Simulation summary

When a (010)-oriented HgZn4S2Te3 surface (Cm, monoclinic) (film thickness 6.2 Å) is calculated with DFT (LDA), the ionization potential is 5.5 eV.
When a (010)-oriented GaAlTe3 surface (Cc, monoclinic) (film thickness 12.6 Å) is calculated with HLE17, the ionization potential is 6.2 eV.
When a (11-20)-oriented InGa4NAs4 surface (R3m, rhombohedral) (film thickness 5.9 Å) is calculated with DFT (LDA), the ionization potential is 5.2 eV.
We ran r2SCAN+D3(BJ) on a (11-20)-oriented FrRuF6 surface (R-3m, rhombohedral) (film thickness 12.2 Å) and found that its ionization potential is 8.2 eV.
We ran HSEsol on an isolated sheet of elemental phosphorus (P-3m1, trigonal) (number of layers: 3) and found that its ionization potential is 5.7 eV.
We ran DFT-HSE06 on a (010)-oriented Ba3In2Bi4 surface (C2/m, monoclinic) (film thickness 7.4 Å) (remark: doubtful: this k-mesh is coarse for a metal) and found that its ionization potential is 3.5 eV.
We ran r2SCAN+rVV10 on an isolated sheet of ordered GeS0.25Se0.75 (P21/m, monoclinic) (number of layers: 3) and found that its ionization potential is 5.0 eV.
When a (110)-oriented Sr2Sn3O8 surface (C2/m, monoclinic) (film thickness 11.1 Å) is calculated with r2SCAN+D3(BJ)-ATM, the ionization potential is 5.7 eV.